* Nb4Al2CN (P-3m1, No. 164): r²SCAN avg. Bader charge (Nb) 0.96 e, avg. Bader charge (Al) -0.18 e, avg. Bader charge (C) -1.80 e, avg. Bader charge (N) -1.70 e
* Ba6PtAu5 (Cmmm, No. 65): r²SCAN avg. Bader charge (Ba) 1.23 e, avg. Bader charge (Pt) -1.52 e, avg. Bader charge (Au) -1.18 e